[evGW0@PBEsol] CdPb3Se4 [Amm2], at 1 GPa (remark: doubtful): imaginary part of the refractive index at 589 nm = 1.428
[GW (G₀W₀@r2SCAN)] W3MoO12 [I4mm], -1.2% uniaxial strain along [100] (remark: doubtful): imaginary part of the refractive index at 589 nm = 0.054
[GGA-PBEsol] PbW3 [Pm-3n], biaxial ε_∥ = +1.5%, (111) plane (remark: doubtful: two programs disagree under PBEsol): imaginary part of the refractive index at 589 nm = 3.352
[GGA-PBEsol] 4H-Ge [P63/mmc], +4.5% shear strain between [11-20] and [1-100]: imaginary part of the refractive index at 589 nm = 1.934, RI at 193 nm = 0.796, imaginary part of the refractive index at 193 nm = 2.561 [experiment: unstrained Ge (diamond, Fd-3m): refractive index = 4 (298 K)]
[rev-vdW-DF2] PbS [Cmcm], at 4 GPa (remark: doubtful): imaginary part of the refractive index at 589 nm = 1.515
[LDA] orthorhombic GeS [Pnma], under +3.6% shear between [010] and [001] (remark: doubtful): imaginary part of the refractive index at 589 nm = 1.145
[r²SCAN] α-Cr, biaxial ε_∥ = -0.5%, (001) plane (remark: doubtful: two programs disagree under PBEsol): imaginary part of the refractive index at 589 nm = 4.070, imaginary part of the refractive index at 193 nm = 2.510
[GGA-PBEsol] Hf2V6SiGe3 [C2] (remark: doubtful: two programs disagree under PBEsol): imaginary part of the refractive index at 589 nm = 3.378
[GGA-PBEsol] Ta4HfC3N [Cm], uniaxial [100] strain of +1% (remark: doubtful: two programs disagree under PBEsol): imaginary part of the refractive index at 589 nm = 3.664, imaginary part of the refractive index at 193 nm = 1.946